* LiZn(CO3)(OH) (Pmn21, No. 31): r²SCAN gap slope with pressure 69.2 meV/GPa, computed gap slope with log volume -4.05 eV, computed least direct gap slope with log volume -4.09 eV, hydrostatic bulk modulus 58.5 GPa
* lanthanum orthoantimonate (P21/c, No. 14): r²SCAN hole mass (at 9° from [101]) 3.0 m_e, hole mass (along b) 4.7 m_e, hole mass (at 9° from [10−1]) 6.7 m_e
* TlBa2LaCu2O7 (Pmm2, No. 25): r²SCAN bulk modulus 110 GPa
* strontium gadolinium tantalate (C2/m, No. 12): r²SCAN magnetisation 0.57 T
* CaFe2Si4O12 (C2): r2SCAN+U shifted to the HSE06 gap refractive index at long wavelengths 1.76, electronic permittivity 3.10, refractive index at 589 nm 1.79, birefringence at long wavelengths 0.038, birefringence at 589 nm 0.045, Abbe number 31
* ScAuP2 (P4/nmm): r²SCAN permittivity at 633 nm (ε1) 5.1, permittivity at 633 nm (ε2) 23
* HfMo3 (Immm, No. 71): r²SCAN elastic constant (C11) 379 GPa, elastic constant (C12) 133 GPa, elastic constant (C13) 129 GPa, elastic constant (C22) 325 GPa, elastic constant (C23) 193 GPa, elastic constant (C33) 319 GPa
* Sr2Ni3Sn2 (Pmma, No. 51): r²SCAN mean Bader charge (Sr) 1.32 e, mean Bader charge (Ni) -0.47 e, mean Bader charge (Sn) -0.61 e
* double perovskite Ca2CoReO6: r2SCAN+U elastic constant (C44) 81.8 GPa, elastic constant (C55) 70.3 GPa, elastic constant (C66) 49.4 GPa, elastic constant (C15) 6.4 GPa, elastic constant (C25) -3.9 GPa, elastic constant (C35) 5.8 GPa
* La2MnRh4As3 (P-4m2, No. 115): r²SCAN quadrupole coupling size (Mn) 20.8 MHz, highest NQR line (Mn) 6.24 MHz
* Mg4AuSn3 (P4/mmm, No. 123), 119Sn Mössbauer spectroscopy: r²SCAN mean isomer shift against CaSnO3 or SnO2 2.46 mm/s
* MnIrZnGa (F-43m): r²SCAN magnetisation 0.79 T, spin polarisation at Fermi level 18 %
* HfTa2P (Cmcm, No. 63): r²SCAN absorption of a small sphere in water (400 to 700 nm) 12 μm²/μm³, absorption of a small sphere in water (700 to 1350 nm) 4.5 μm²/μm³
* Mg2RhTe (Cmcm, No. 63): r²SCAN elastic constant (C11) 128 GPa, elastic constant (C12) 39.5 GPa, elastic constant (C13) 32.7 GPa, elastic constant (C22) 120 GPa, elastic constant (C23) 41.1 GPa, elastic constant (C33) 145 GPa
* La3NiRh2In2Sn (Amm2): r²SCAN (remark: metallic, and in good metals electrons carry most of the heat) bulk over shear modulus 2.85, longitudinal sound speed 3.96 km/s, transverse sound speed 1.94 km/s, mean sound speed 2.17 km/s, Debye temperature 228 K, minimum lattice thermal conductivity 0.54 W/(m K)
* Eu2Ge (Pnma, No. 62): r²SCAN bulk modulus 34 GPa